DFT results

a mean-field microkinetic model on RPBE//rev-vdW-DF2 (worse than guessing on published processes) gives the thermal ALD cycle NbCl5 → purge → Si2H6 → purge for NbSi2 on the Si-terminated (10-12) surface of NbSi2 (doses: 10 Pa for 2 s then 100 Pa for 10 s, with 5 s purges) (remark: this model missed its lab check; some by-products' volatility is assumed; saturation is unsure, as dense layers rebuild the surface; self-limited growth; the amount may depend on the film's assumed reach) a net Nb growth per cycle at 400 °C of 4.6 atoms/nm² and a net Si growth per cycle at 400 °C of 9.1 atoms/nm².